When BaZnOPo [P63mc] is calculated with r2SCAN, the E_form is -1.71 eV atom⁻¹.
We ran WC on ScRhZn2 [I4/mmm] (remark: doubtful: it includes the strain energy of another functional's geometry) and found that its E_form is -0.59 eV atom⁻¹.
We ran HSE06 on Ga3AlSbP3 [Pm] and found that its E_form is -0.44 eV atom⁻¹.
We ran SOGGA on ZrSc7Bi4 intermetallic [I-42m] and found that its E_form is -0.60 eV atom⁻¹.
We ran SevenNet-0 (machine-learned potential) on CaNiC [P42/mmc] and found that its E_form is 0.03 eV atom⁻¹.
When ScAuCu intermetallic [Cmcm] is calculated with N12, the E_form is -0.43 eV atom⁻¹.
When ZnNiH3 (zinc nickel hydride) [Pm-3m] is calculated with PET-OMat-S (machine-learned potential), the E_form is 0.19 eV atom⁻¹.
We ran LDA on ZrTa2Ru intermetallic [P4mm] and found that its E_form is -0.24 eV atom⁻¹.